When chlorine at the tellurium position (Cl_Te) in ZnTe (defect charge +1, point group C3v) is calculated with RPBE at r²SCAN's lattice, the ⟨d(Cl–Zn)⟩ (defect Cl, 3 neighbors, 64-site cell, 1 k-point) is 2.646 angstrom.